Na2PtI6 (space group R3, No. 146)
functional: r²SCAN+rVV10
net magnetic moment μ: 0.0 μB/atom

Sr4ZnRe2O12 (space group R-3m, No. 166)
functional: HSE
calculated smallest direct gap: 3.31 eV